Computed values

With MACE-MPA-0 (machine-learned potential), we obtain for Zn3NiLa2 [#25] a shear modulus (VRH average) of 14.36 GPa, a modulus of elasticity (Hill average) of 39.27 GPa, a Poisson's ratio (Voigt–Reuss–Hill average) of 0.367, a vL (polycrystal) of 3.217 km s⁻¹, a shear sound speed (polycrystalline) of 1.475 km s⁻¹ and a θD^el of 175.7 K. With PET-OMat-S (machine-learned potential), we obtain for CuLi8 [#139] a shear modulus (VRH average) of 7.47 GPa, a modulus of elasticity (Hill average) of 19.62 GPa, a c11 of 29.62 GPa, a c12 of 7.86 GPa, a c13 of 14.97 GPa and a c33 of 22.64 GPa. Calculations on AgPd6Hf [#38] with PET-OMat-S (machine-learned potential) yield a shear modulus (VRH average) of 52.22 GPa, a modulus of elasticity (Hill average) of 140.4 GPa, a maximum phonon frequency at Γ (simulation cell) of 198.8 cm-1, a configurational energy (P4/mmm ordering taken as zero) of 7.051 meV per atom, a Poisson's ratio (Voigt–Reuss–Hill average) of 0.344 and a vL (polycrystal) of 4.286 km s⁻¹. Calculations on RuPt2CoFe6 [#99] with SevenNet-0 (machine-learned potential) yield a shear modulus (VRH average) of 52.21 GPa, a modulus of elasticity (Hill average) of 142.9 GPa, a c11 of 220.4 GPa, a c12 of 142.3 GPa, a c13 of 171.5 GPa and a c33 of 233.8 GPa. Calculations on Ta2InAlO8 [#8] with PET-OMat-S (machine-learned potential) yield a shear modulus (VRH average) of 55.31 GPa, a modulus of elasticity (Hill average) of 149.4 GPa, a Poisson's ratio (Voigt–Reuss–Hill average) of 0.351, a vL (polycrystal) of 6.086 km s⁻¹, a shear sound speed (polycrystalline) of 2.916 km s⁻¹ and a θD^el of 410.6 K. With PET-OMAD-S (machine-learned potential), we obtain for AlCu3Te4 [#121] a shear modulus (VRH average) of 9.26 GPa, a modulus of elasticity (Hill average) of 26.37 GPa, a c11 of 65.07 GPa, a c12 of 54.16 GPa, a c13 of 54.00 GPa and a c33 of 66.68 GPa. Calculations on Ta2NbVC3 [Cm] with PET-OMat-S (machine-learned potential) yield a shear modulus (VRH average) of 135.2 GPa, a modulus of elasticity (Hill average) of 339.8 GPa, a Poisson's ratio (Voigt–Reuss–Hill average) of 0.257, a vL (polycrystal) of 6.238 km s⁻¹, a shear sound speed (polycrystalline) of 3.568 km s⁻¹ and a θD^el of 514.0 K. Calculations on RbZnSeH [R-3m] with PET-OMAD-S (machine-learned potential) yield a shear modulus (VRH average) of 18.05 GPa, a modulus of elasticity (Hill average) of 45.53 GPa, a c11 of 57.29 GPa, a c12 of 25.97 GPa, a c13 of 19.30 GPa and a c33 of 45.91 GPa. Calculations on BaSrMg4O6 [C2/m] with PET-OMat-S (machine-learned potential) yield a shear modulus (VRH average) of 53.93 GPa, a modulus of elasticity (Hill average) of 139.0 GPa, a Poisson's ratio (Voigt–Reuss–Hill average) of 0.288, a vL (polycrystal) of 6.318 km s⁻¹, a shear sound speed (polycrystalline) of 3.445 km s⁻¹ and a θD^el of 489.9 K. With MACE-MPA-0 (machine-learned potential), we obtain for TlSrO6I [#149] a shear modulus (VRH average) of 29.06 GPa, a modulus of elasticity (Hill average) of 76.40 GPa, a c11 of 147.8 GPa, a c12 of 88.95 GPa, a c13 of 35.23 GPa and a c33 of 72.44 GPa. With MACE-MPA-0 (machine-learned potential), we obtain for Ga3Rh4Sc [#166] a shear modulus (VRH average) of 65.81 GPa, a modulus of elasticity (Hill average) of 176.0 GPa, a c11 of 273.4 GPa, a c12 of 140.7 GPa, a c13 of 124.0 GPa and a c33 of 301.5 GPa. Calculations on Pt3NbTa [#99] with PET-OMat-S (machine-learned potential) yield a shear modulus (VRH average) of 73.01 GPa, a modulus of elasticity (Hill average) of 197.7 GPa, a c11 of 275.4 GPa, a c12 of 239.6 GPa, a c13 of 155.4 GPa and a c33 of 374.3 GPa. Calculations on TaLaSr2O6 [#148] with MACE-MPA-0 (machine-learned potential) yield a shear modulus (VRH average) of 51.82 GPa, a modulus of elasticity (Hill average) of 135.7 GPa, a c11 of 211.3 GPa, a c12 of 98.99 GPa, a c13 of 67.04 GPa and a c33 of 185.3 GPa. With SevenNet-l3i5 (machine-learned potential), we obtain for GaIn5P3Sb3 [#25] a shear modulus (VRH average) of 21.19 GPa, a modulus of elasticity (Hill average) of 54.86 GPa, a Poisson's ratio (Voigt–Reuss–Hill average) of 0.294, an empirical Vickers hardness estimate of 3.200 GPa, a vL (polycrystal) of 3.792 km s⁻¹ and a shear sound speed (polycrystalline) of 2.048 km s⁻¹. With PET-OMat-S (machine-learned potential), we obtain for PtW3 [#223] (in the V3Pt lattice) a shear modulus (VRH average) of 137.0 GPa, a modulus of elasticity (Hill average) of 378.5 GPa, a c11 of 893.6 GPa, a c12 of 349.3 GPa, a c44 of 83.26 GPa and a Poisson's ratio (Voigt–Reuss–Hill average) of 0.381. Calculations on In3WHf4 [#123] with MACE-MPA-0 (machine-learned potential) yield a shear modulus (VRH average) of 42.92 GPa, a modulus of elasticity (Hill average) of 113.9 GPa, a c11 of 169.2 GPa, a c12 of 78.17 GPa, a c13 of 97.99 GPa and a c33 of 115.0 GPa. With PET-MAD-S 1.6 (machine-learned potential), we obtain for MgSc2Se2Te2 [C2] a shear modulus (VRH average) of 9.13 GPa, a modulus of elasticity (Hill average) of 24.17 GPa, a Poisson's ratio (Voigt–Reuss–Hill average) of 0.324, a vL (polycrystal) of 3.051 km s⁻¹, a shear sound speed (polycrystalline) of 1.556 km s⁻¹ and a θD^el of 161.5 K. With MACE-MPA-0+D3(BJ) (machine-learned potential), we obtain for Bi2SnCaO8 [#44] a shear modulus (VRH average) of 37.04 GPa, a modulus of elasticity (Hill average) of 100.5 GPa, a maximum phonon frequency at Γ (simulation cell) of 670.5 cm-1, a configurational energy (Cmmm ordering taken as zero) of 34.49 meV per atom, a Poisson's ratio (Voigt–Reuss–Hill average) of 0.357 and a vL (polycrystal) of 4.912 km s⁻¹. Calculations on Mn3CrMo4 [#123] with PET-OMat-S (machine-learned potential) yield a shear modulus (VRH average) of 72.64 GPa, a modulus of elasticity (Hill average) of 194.9 GPa, a c11 of 294.1 GPa, a c12 of 163.6 GPa, a c13 of 157.9 GPa and a c33 of 299.3 GPa. Calculations on CdLi2GeS4 [#121] with DFT-PBEsol yield a shear modulus (VRH average) of 17.27 GPa, a modulus of elasticity (Hill average) of 45.85 GPa, a c11 of 64.91 GPa, a c12 of 45.32 GPa and a c13 of 34.03 GPa. With MACE-MPA-0 (machine-learned potential), we obtain for Ag8TaZr [#65] a shear modulus (VRH average) of 26.68 GPa, a modulus of elasticity (Hill average) of 73.17 GPa, a Poisson's ratio (Voigt–Reuss–Hill average) of 0.371, a vL (polycrystal) of 3.558 km s⁻¹, a shear sound speed (polycrystalline) of 1.611 km s⁻¹ and a θD^el of 205.1 K. With DFT-PBEsol, we obtain for Mo5MgS8 [#216] a shear modulus (VRH average) of 33.36 GPa, a modulus of elasticity (Hill average) of 92.50 GPa, a c11 of 183.6 GPa, a c12 of 111.6 GPa, a c44 of 31.70 GPa and a Poisson's ratio (Voigt–Reuss–Hill average) of 0.386. Calculations on CuSrF6 [#166] with SevenNet-0 (machine-learned potential) yield a shear modulus (VRH average) of 14.68 GPa, a modulus of elasticity (Hill average) of 40.22 GPa, a Poisson's ratio (Voigt–Reuss–Hill average) of 0.370, a vL (polycrystal) of 4.041 km s⁻¹, a shear sound speed (polycrystalline) of 1.834 km s⁻¹ and a θD^el of 264.5 K. With rigid-ion Morse (force field), we obtain for zinc aluminate [#63] a shear modulus (VRH average) of 107.0 GPa, a modulus of elasticity (Hill average) of 278.6 GPa, a Poisson's ratio (Voigt–Reuss–Hill average) of 0.301, a vL (polycrystal) of 8.533 km s⁻¹, a shear sound speed (polycrystalline) of 4.551 km s⁻¹ and a θD^el of 744.2 K. In experiments on ZnAl2O4 (Fd-3m), the Young's modulus is 230 GPa (ceramic). In experiments on ZnAl2O4 (gahnite, Fd-3m), the shear modulus is 95.1 GPa (Voigt-Reuss-Hill average, Brillouin scattering).